Computed values

* amorphous SiO₂ with a surface OH density of 4.1 nm⁻², Zr atom (in C6H16N2Zr; bonded to 2 N, and to 2 O of the surface) of the adsorbed product of the step O-H* + O-Zr(NEtMe)3* → (O)2Zr(NEtMe)2* + HNEtMe (earlier: Zr(NEtMe)4 binds at O-H and loses NEtMe as HNEtMe), coverage = 0.69/nm2: r2SCAN+rVV10 (remark: one small patch, and a learned potential made the glass; the surface is metastable, as it has a lower form; the product may have lower forms) smallest bond length d(Zr–N) 2.00 Å, Zr-N bond length (max) 2.01 Å, shortest adsorbate–surface Zr–O distance 2.03 Å, distance from Zr to the farthest surface O atom bonded to it 2.07 Å, height along the surface normal, measured from the adsorbate-free slab's topmost heavy atom 0.1 Å
* hydroxylated monoclinic ZrO₂ (-111) facet with 4.5 μ-OH groups per nm², Zr atom (in C4H12N2Zr; bonded to 2 N, and to 4 O of the surface) of the adsorbed product of the step O-H* + O-Zr(NMe2)3* → (O)2Zr(NMe2)2* + HNMe2 (earlier: Zr(NMe2)4 binds at O-H and loses NMe2 as HNMe2), coverage = 0.75/nm2: r2SCAN+rVV10 (remark: the product may have lower forms) smallest bond length d(Zr–N) 2.07 Å, Zr-N bond length (max) 2.24 Å, shortest adsorbate–surface Zr–O distance 1.92 Å, distance from Zr to the farthest surface O atom bonded to it 2.50 Å, height along the surface normal, measured from the adsorbate-free slab's topmost heavy atom 0.7 Å